Calculated properties

We ran rVV10 on HfTaSe2Te2 (Pm, No. 6) and found that its near-Fermi-level density of states (DOS, window half-width ≈ 0.2 eV) is 0.455 states/eV per atom.
We ran PW91 on the (001) surface of rock-salt NbC (Fm-3m) (4.5 Å film) and found that its near-Fermi-level density of states (DOS, window half-width ≈ 0.2 eV) is 0.378 states/eV per atom.
We ran DFT (PBE) on the (001) surface of PtPd2 (I4/mmm) (5.9 Å film) and found that its near-Fermi-level density of states (DOS, window half-width ≈ 0.2 eV) is 2.242 states/eV per atom.
We ran DFT-LDA on a sheet of PdAs2 (I4/mmm) (5 layers) (remark: doubtful) and found that its near-Fermi-level density of states (DOS, window half-width ≈ 0.2 eV) is 0.417 states/eV per atom.
We ran DFT (PBEsol) on HfTiGe2Si2(110) surface (F222, No. 22) (film 4.4 angstroms in thickness) and found that its near-Fermi-level density of states (DOS, window half-width ≈ 0.2 eV) is 0.566 states/eV per atom.
We ran DFT (PBE) on Pt2Si3(11-20) surface (P6_3/mmc, No. 194) (film 7.9 angstroms in thickness) (remark: doubtful) and found that its near-Fermi-level density of states (DOS, window half-width ≈ 0.2 eV) is 0.328 states/eV per atom.
When InBP2 (P3m1) is calculated with DFT-LDA, the near-Fermi-level density of states (DOS, window half-width ≈ 0.2 eV) is 0.123 states/eV per atom.
When WC-type NbN(11-20) surface (P-6m2, No. 187) (film 4.4 angstroms in thickness) is calculated with DFT (PBE), the near-Fermi-level density of states (DOS, window half-width ≈ 0.2 eV) is 0.899 states/eV per atom.
We ran DFT (PBE) on the (11-20) surface of δ-WN (P-6m2) (7.2 Å film) and found that its near-Fermi-level density of states (DOS, window half-width ≈ 0.2 eV) is 0.644 states/eV per atom.
We ran DFT (PBEsol) on NiSi(100) surface (Pmmn, No. 59) (film 5.9 angstroms in thickness) and found that its near-Fermi-level density of states (DOS, window half-width ≈ 0.2 eV) is 0.357 states/eV per atom.
When the (110) surface of B2 ScAg (Pm-3m) (14.6 Å film) is calculated with DFT-LDA, the near-Fermi-level density of states (DOS, window half-width ≈ 0.2 eV) is 1.059 states/eV per atom.
When CrB-type YGe(010) surface (film 10.8 angstroms in thickness) is calculated with DFT (PBE), the near-Fermi-level density of states (DOS, window half-width ≈ 0.2 eV) is 0.531 states/eV per atom.